## Ta3B4 (space group Immm), spin-orbit: if heavy
the bands' velocities (r2SCAN, with PBEsol's spin-orbit correction) results
ħω_p (r2SCAN, incl. any SOC correction): 5.77 eV

## Sc2HfB6 (scandium hafnium boride) (space group R-3m, #166), spin-orbit: if heavy
the bands' velocities (r2SCAN, with PBEsol's spin-orbit correction) results
ħω_p (r2SCAN, incl. any SOC correction): 5.68 eV

## ordered Hf0.25Zr0.75N (space group Pm-3m, #221), spin-orbit: if heavy
the bands' velocities (r2SCAN, with PBEsol's spin-orbit correction) results
ħω_p (r2SCAN, incl. any SOC correction): 8.84 eV

## Y4Sb3Te5 (space group P-42m, #111)
the bands' velocities (r2SCAN, with PBEsol's spin-orbit correction) results
ħω_p (r2SCAN, incl. any SOC correction): 4.15 eV

## Hf2ZrInB4 (hafnium zirconium indium boride) (space group P3m1, #156), spin-orbit: if heavy
the bands' velocities (r2SCAN, with PBEsol's spin-orbit correction) results
ħω_p (r2SCAN, incl. any SOC correction): 3.40 eV

## Li2PtGe (lithium platinum germanide) (space group F-43m, #216), spin-orbit: if heavy
the bands' velocities (r2SCAN, with PBEsol's spin-orbit correction) results
ħω_p (r2SCAN, incl. any SOC correction): 7.26 eV

## Hf2ZrN (hafnium zirconium nitride) (space group Cmmm, #65)
the bands' velocities (r2SCAN, with PBEsol's spin-orbit correction) results
ħω_p (r2SCAN, incl. any SOC correction): 3.67 eV

## ScZrSb2 (scandium zirconium antimonide) (space group P4/mmm, #123), spin-orbit: if heavy
the bands' velocities (r2SCAN, with PBEsol's spin-orbit correction) results
ħω_p (r2SCAN, incl. any SOC correction): 4.17 eV

## Y5Bi4S (yttrium bismuth sulfide) (space group R-3m, #166), spin-orbit: if heavy
the bands' velocities (r2SCAN, with PBEsol's spin-orbit correction) results
ħω_p (r2SCAN, incl. any SOC correction): 2.42 eV

## Th2CF2 (space group P-3m1, #164), spin-orbit: if heavy
the bands' velocities (r2SCAN, with PBEsol's spin-orbit correction) results
ħω_p (r2SCAN, incl. any SOC correction): 3.36 eV

## Hf4N (hafnium nitride) (space group Pm-3m, #221)
the bands' velocities (r2SCAN, with PBEsol's spin-orbit correction) results
ħω_p (r2SCAN, incl. any SOC correction): 3.94 eV

## BeZr2SiTe (space group P-6m2, #187), spin-orbit: if heavy
the bands' velocities (r2SCAN, with PBEsol's spin-orbit correction) results
ħω_p (r2SCAN, incl. any SOC correction): 2.57 eV